{"compound": "TiAs2-type HfSb2", "method": "r²SCAN", "density of electronic states g(E) within roughly 0.4 eV on either side of the Fermi level [states/eV per atom]": 0.261}
{"compound": "rhombohedral HfTiSnS6", "space_group": "R3, #146", "system": "isolated sheet, 1 ML", "method": "MS1", "average electron effective mass [mₑ]": 0.57}
{"compound": "tetragonal TiCo2Al3(110) slab", "space_group": "P4/mmm, #123", "system": "t_film = 4.0 Å", "method": "r²SCAN", "average nearest-neighbor distance ⟨dNN⟩ [Å]": 2.483, "height difference between the highest and lowest nuclei in the film [Å]": 2.166, "min. internuclear distance [Å]": 2.439}
{"compound": "AuZn4Ga", "space_group": "P4/mmm", "method": "r²SCAN", "calculated bandgap [eV]": 0.00}
{"compound": "wolframite-type InVO4", "system": "Hf substitutional on vanadium, substitution level 1/4", "method": "PBEsol+U", "net spin magnetic moment per cell [μB]": 1, "largest local spin magnetic moment μ_spin [μB]": 0.402}
{"compound": "hexagonal BaAg2Al(10-10) slab", "space_group": "P63/mmc, #194", "system": "t_film = 7.9 Å", "method": "HSE03+SOC", "remark": "doubtful: it includes the strain energy of another functional's geometry", "surface energy per unit area [J m⁻²]": 0.81}
{"compound": "rhombohedral CrGaB2O6", "space_group": "R-3, #148", "method": "PBEsol", "calculated largest Eg near the Fermi energy [eV]": 2.091, "calculated occupied-unoccupied gap [eV]": 2.091}
{"compound": "tetragonal HfPtNiZn", "space_group": "I-4m2, #119", "method": "PET-OMat-S (machine-learned potential)", "second-order elastic constant C44 [GPa]": 77.47, "Poisson's ratio νH in the Hill approximation": 0.394}
{"compound": "orthorhombic PtNi4CuAl4", "space_group": "Amm2, #38", "method": "PET-OMat-S (machine-learned potential)", "heat of formation [eV per atom]": -0.60}
{"compound": "Ga5AlN3P3", "space_group": "Cm", "system": "neutral Ga vacancy (next to 3 N and 1 P), 36-atom cell, from the pure elements", "method": "MS1", "remark": "doubtful: it includes the strain energy of another functional's geometry", "defect formation energy [eV]": 4.39}
{"compound": "tetragonal Pd4NiIn5(110) slab", "space_group": "P4/mmm, #123", "system": "t_film = 9.1 Å", "method": "LDA", "remark": "doubtful: it includes the strain energy of another functional's geometry", "surface energy per unit area [J m⁻²]": 1.20}
{"compound": "orthorhombic PdAu(100) slab", "space_group": "Pmma, #51", "system": "t_film = 4.7 Å", "method": "r2SCAN+SOC", "E_vac − EF [eV]": 5.38}
{"compound": "cubic Cu6SnWSe8", "space_group": "F-43m, #216", "system": "Mn substitutional on Cu, substitution level 1/24", "method": "LDA", "net spin magnetic moment per cell [μB]": 4.092, "largest local spin magnetic moment μ_spin [μB]": 3.566}
{"compound": "Y2MnSe4", "space_group": "Fd-3m", "system": "neutral Se interstitial, 28-atom cell", "method": "r2SCAN+rVV10", "net spin magnetic moment per cell [μB]": 20, "largest local spin magnetic moment μ_spin [μB]": 4.482}
{"compound": "TiRuZn", "space_group": "I4mm", "system": "neutral Zn vacancy, 27-atom cell", "method": "r²SCAN", "average nearest-neighbor outward relaxation at the defect site [Å]": -0.062, "largest atomic shift in the host crystal [Å]": 0.370}
{"compound": "monoclinic IrCo3Te8", "space_group": "C2/m, #12", "method": "PBEsol+DMFT", "calculated bandgap [eV]": 0.00}